Calculated properties

When Ir3Li (Imm2, #44) is calculated with RPBE (remark: not checked against measurements), the squared Drude plasma frequency (ħω_p)² along a is 53.5 eV², the (ħω_p,b)² is 20.2 eV² and the c-axis Drude plasma energy squared is 28.8 eV².
When In4NiCa (Cmcm, #63) is calculated with DFT (PBEsol) (remark: not checked against measurements), the squared Drude plasma frequency (ħω_p)² along a is 35.0 eV², the (ħω_p,b)² is 17.9 eV² and the c-axis Drude plasma energy squared is 24.3 eV².
When monoclinic CoGe is calculated with RPBE (remark: not checked against measurements), the xx component of the squared Drude plasma energy, along a is 5.35 eV², the squared Drude plasma energy, yy, along b is 36.5 eV² and the ħ²ω_p,zz² is 8.56 eV².